crystal  case  theory  remark  Al 2p3/2 BE (vs. E_vac, one-point calibration to experiment) [eV]
pristine (1-102) facet of α-phase Al2O3  surface Al atom (bonded to 6 O; 1.7 Å below the surface's top heavy atom; one of 10 alike)  r2SCAN ΔSCF on r2SCAN+rVV10 geometries  its calibration, in a metal, may not carry over  79.37